Simulation summary

Calculations on LaYAl2O6 (R32) with SCAN (remark: doubtful: it includes the strain energy of another functional's geometry) yield a formation enthalpy of -3.71 eV/atom. With DFT (PBE), we obtain for CuAu-I-type PdMn (remark: not the ground state) a DOS near EF (about ±0.2 eV) of 0.448 states/eV per atom, a mean Fermi speed of 6.159 10⁵ m/s, a spin polarisation in the vicinity of the Fermi level of -38.71 %, a modulus of rigidity (Hill average) of 50.76 GPa, a Young's modulus (Voigt–Reuss–Hill average) of 135.2 GPa and an elastic tensor component C11 of 188.8 GPa.